Calculated properties

With r²SCAN, we obtain for an O vacancy (charge +1; the missing O was bonded to 2 In and 1 Ga; nearest metals In at 1.9 Å, In at 2.0 Å, Ga at 2.6 Å, Ga at 2.7 Å and In at 3.5 Å) in amorphous InGaZnO₄ (a-InGaZnO₄) (remark: not checked against measurements; a learned potential made the glass) a second-moment width √M2 of the full In, Ga and H ESR hyperfine envelope of 334.1 mT, a residual In, Ga and H hyperfine-induced ESR width without the dominant nucleus (SD of the full spectrum about its centre) of 173.3 mT and a normalized participation ratio of the spin density (~170-atom cell) of 0.052.
With r²SCAN, we obtain for an O vacancy (charge +1; the missing O was bonded to 3 Ga and 1 Zn; nearest metals Ga at 1.6 Å, Zn at 2.2 Å, Ga at 2.5 Å, Ga at 2.5 Å and Ga at 3.2 Å) in amorphous Ga-Zn oxide (Ga:Zn = 5:1) (remark: not checked against measurements; a learned potential made the glass; this form is never the stable one in HSE06) a second-moment width √M2 of the full In, Ga and H ESR hyperfine envelope of 135.3 mT, a residual In, Ga and H hyperfine-induced ESR width without the dominant nucleus (SD of the full spectrum about its centre) of 6.3 mT and a normalized participation ratio of the spin density (~170-atom cell) of 0.024.
Calculations on an O vacancy holding one H (charge 0; as H on metal; the missing O was bonded to 1 In and 2 Zn; nearest metals Zn at 1.8 Å, Zn at 2.0 Å, In at 2.1 Å, In at 3.2 Å and Zn at 3.3 Å) in amorphous indium zinc oxide with an atomic In:Zn ratio of 1:2 with LAK on r2SCAN geometries (remark: not checked against measurements; a learned potential made the glass; it may ionize in a larger cell; this form is never the stable one in HSE06) yield a second-moment width √M2 of the full In, Ga and H ESR hyperfine envelope of 279.6 mT, a residual In, Ga and H hyperfine-induced ESR width without the dominant nucleus (SD of the full spectrum about its centre) of 147.8 mT and a normalized participation ratio of the spin density (~160-atom cell) of 0.074.
Calculations on an O vacancy (charge +1; the missing O was bonded to 2 In and 1 Ga; nearest metals Ga at 1.6 Å, In at 2.0 Å, Zn at 3.2 Å, Zn at 3.3 Å and In at 3.3 Å) in amorphous multicomponent oxide with In, Ga and Zn cations in a mole ratio of 5:1:6 with LAK on r2SCAN geometries (remark: not checked against measurements; a learned potential made the glass; this form is never the stable one in HSE06) yield a second-moment width √M2 of the full In, Ga and H ESR hyperfine envelope of 149.6 mT, a residual In, Ga and H hyperfine-induced ESR width without the dominant nucleus (SD of the full spectrum about its centre) of 27.0 mT and a normalized participation ratio of the spin density (~160-atom cell) of 0.059.
With HSE06 on r2SCAN geometries, we obtain for an O vacancy (charge +1) in amorphous Ga₂O₃ (a-Ga₂O₃) (remark: not checked against measurements; a learned potential made the glass; such forms are almost never the stable ones; some sites may ionize in a larger cell; some sites aren't minima in HSE06) a second-moment width √M2 of the whole EPR spectrum from In, Ga and H hyperfine couplings (mean value for 35 sites) of 112.5 mT, a second-moment width √M2 of the whole EPR spectrum from In, Ga and H hyperfine couplings (lowest of 35 sites) of 54.8 mT, an rms width of the whole ESR spectrum from In, Ga and H hyperfine splittings (largest of 35 sites) of 216.7 mT and a 1σ spread of ΔB_rms for the full ESR pattern from In, Ga and H hyperfine splittings (35 sites) of 39.4 mT.
With r²SCAN, we obtain for interstitial H (charge 0; with a neutral H atom or a hole on O) in amorphous In-Zn oxide (In:Zn = 1:1) (remark: not checked against measurements; a learned potential made the glass; such forms are almost never the stable ones; most sites ionize in HSE06) a second-moment width √M2 of the whole EPR spectrum from In, Ga and H hyperfine couplings (mean value for 10 sites) of 17.2 mT, a second-moment width √M2 of the whole EPR spectrum from In, Ga and H hyperfine couplings (lowest of 10 sites) of 12.9 mT, an rms width of the whole ESR spectrum from In, Ga and H hyperfine splittings (largest of 10 sites) of 25.8 mT and a 1σ spread of ΔB_rms for the full ESR pattern from In, Ga and H hyperfine splittings (10 sites) of 4.2 mT.
With LAK on r2SCAN geometries, we obtain for an O vacancy (charge +1; the missing O was bonded to 1 Ga and 2 Zn; nearest metals Ga at 1.8 Å, Zn at 2.0 Å, Zn at 2.3 Å, Zn at 3.1 Å and Zn at 3.1 Å) in amorphous multicomponent oxide with In, Ga and Zn cations in a mole ratio of 1:1:4 (remark: not checked against measurements; a learned potential made the glass; this form is never the stable one in HSE06) a second-moment width √M2 of the full In, Ga and H ESR hyperfine envelope of 83.6 mT, a residual In, Ga and H hyperfine-induced ESR width without the dominant nucleus (SD of the full spectrum about its centre) of 11.5 mT and a normalized participation ratio of the spin density (~160-atom cell) of 0.044.
With HSE06 on r2SCAN geometries, we obtain for interstitial H (charge 0; as H on metal; nearest metals Zn at 1.8 Å, Ga at 1.9 Å, Ga at 2.8 Å, Ga at 2.8 Å and Zn at 3.1 Å) in amorphous multicomponent oxide with In, Ga and Zn cations in a mole ratio of 1:3:2 (remark: not checked against measurements; a learned potential made the glass; this form is never the stable one in HSE06) a second-moment width √M2 of the full In, Ga and H ESR hyperfine envelope of 18.1 mT, a residual In, Ga and H hyperfine-induced ESR width without the dominant nucleus (SD of the full spectrum about its centre) of 10.0 mT and a normalized participation ratio of the spin density (~170-atom cell) of 0.031.
With HSE06 on r2SCAN geometries, we obtain for an O vacancy holding one H (charge 0; as H on metal; the missing O was bonded to 1 In and 2 Ga; nearest metals In at 2.0 Å, Zn at 2.2 Å, In at 3.1 Å, Ga at 3.2 Å and Ga at 3.2 Å) in amorphous multicomponent oxide with In, Ga and Zn cations in a mole ratio of 2:3:1 (remark: not checked against measurements; a learned potential made the glass; this form is never the stable one in HSE06) a second-moment width √M2 of the full In, Ga and H ESR hyperfine envelope of 471.1 mT, a residual In, Ga and H hyperfine-induced ESR width without the dominant nucleus (SD of the full spectrum about its centre) of 23.2 mT and a normalized participation ratio of the spin density (~170-atom cell) of 0.033.
Calculations on an O vacancy holding one H (charge 0; as H on metal; the missing O was bonded to 2 In, 1 Ga and 1 Zn; nearest metals Ga at 1.9 Å, In at 2.4 Å, Zn at 2.5 Å, In at 2.6 Å and In at 3.6 Å) in amorphous multicomponent oxide with In, Ga and Zn cations in a mole ratio of 3:2:1 with r²SCAN (remark: not checked against measurements; a learned potential made the glass; it may ionize in a larger cell; this form is never the stable one in HSE06) yield a second-moment width √M2 of the full In, Ga and H ESR hyperfine envelope of 525.6 mT, a residual In, Ga and H hyperfine-induced ESR width without the dominant nucleus (SD of the full spectrum about its centre) of 12.2 mT and a normalized participation ratio of the spin density (~170-atom cell) of 0.030.
With LAK on r2SCAN geometries, we obtain for an O vacancy (charge +1; the missing O was bonded to 3 In and 1 Ga; nearest metals Ga at 1.8 Å, In at 2.3 Å, In at 2.4 Å, In at 3.2 Å and In at 3.7 Å) in amorphous indium gallium oxide with an atomic In:Ga ratio of 3:1 (remark: not checked against measurements; a learned potential made the glass; it may ionize in a larger cell; this form is never the stable one in HSE06) a second-moment width √M2 of the full In, Ga and H ESR hyperfine envelope of 71.4 mT, a residual In, Ga and H hyperfine-induced ESR width without the dominant nucleus (SD of the full spectrum about its centre) of 34.0 mT and a normalized participation ratio of the spin density (~180-atom cell) of 0.050.
Calculations on an O vacancy (charge +1; the missing O was bonded to 3 In and 1 Zn; nearest metals In at 2.3 Å, Zn at 2.5 Å, In at 2.5 Å, In at 2.6 Å and In at 3.0 Å) in amorphous multicomponent oxide with In, Ga and Zn cations in a mole ratio of 1:3:6 with LAK on r2SCAN geometries (remark: not checked against measurements; a learned potential made the glass; it may ionize in a larger cell; this form is never the stable one in HSE06) yield a second-moment width √M2 of the full In, Ga and H ESR hyperfine envelope of 320.4 mT, a residual In, Ga and H hyperfine-induced ESR width without the dominant nucleus (SD of the full spectrum about its centre) of 37.0 mT and a normalized participation ratio of the spin density (~150-atom cell) of 0.072.
With HSE06 on r2SCAN geometries, we obtain for an O vacancy holding one H (charge 0; as H on metal; the missing O was bonded to 3 Ga; nearest metals Ga at 1.6 Å, Ga at 1.9 Å, Ga at 2.1 Å, Ga at 3.6 Å and Ga at 3.6 Å) in amorphous gallium zinc oxide with an atomic Ga:Zn ratio of 2:1 (remark: not checked against measurements; a learned potential made the glass; this form is never the stable one in HSE06) a second-moment width √M2 of the full In, Ga and H ESR hyperfine envelope of 71.5 mT, a residual In, Ga and H hyperfine-induced ESR width without the dominant nucleus (SD of the full spectrum about its centre) of 47.6 mT and a normalized participation ratio of the spin density (~170-atom cell) of 0.045.
With r²SCAN, we obtain for an O vacancy (charge +1; the missing O was bonded to 3 In; nearest metals In at 1.7 Å, In at 2.1 Å, In at 2.7 Å, In at 3.0 Å and In at 3.5 Å) in amorphous multicomponent oxide with In, Ga and Zn cations in a mole ratio of 10:1:1 (remark: not checked against measurements; a learned potential made the glass; the structure isn't a minimum in HSE06; this form is never the stable one in HSE06) a second-moment width √M2 of the full In, Ga and H ESR hyperfine envelope of 299.4 mT, a residual In, Ga and H hyperfine-induced ESR width without the dominant nucleus (SD of the full spectrum about its centre) of 35.0 mT and a normalized participation ratio of the spin density (~180-atom cell) of 0.049.
With r²SCAN, we obtain for an O vacancy (charge +1; the missing O was bonded to 1 Ga and 3 Zn; nearest metals Ga at 1.9 Å, Zn at 2.5 Å, Zn at 2.6 Å, Zn at 2.7 Å and Ga at 3.6 Å) in amorphous gallium zinc oxide with an atomic Ga:Zn ratio of 1:1 (remark: not checked against measurements; a learned potential made the glass; this form is never the stable one in HSE06) a second-moment width √M2 of the full In, Ga and H ESR hyperfine envelope of 128.0 mT, a residual In, Ga and H hyperfine-induced ESR width without the dominant nucleus (SD of the full spectrum about its centre) of 3.2 mT and a normalized participation ratio of the spin density (~160-atom cell) of 0.024.
Calculations on an O vacancy holding two H (charge +1; as two H on metals; the missing O was bonded to 4 Zn; nearest metals Zn at 1.7 Å, Zn at 2.0 Å, Zn at 2.5 Å, Zn at 3.2 Å and Zn at 3.5 Å) in amorphous indium zinc oxide with an atomic In:Zn ratio of 1:3 with LAK on r2SCAN geometries (remark: not checked against measurements; a learned potential made the glass; the structure isn't a minimum in HSE06; this form is never the stable one in HSE06) yield a second-moment width √M2 of the full In, Ga and H ESR hyperfine envelope of 7.7 mT, a residual In, Ga and H hyperfine-induced ESR width without the dominant nucleus (SD of the full spectrum about its centre) of 4.6 mT and a normalized participation ratio of the spin density (~150-atom cell) of 0.075.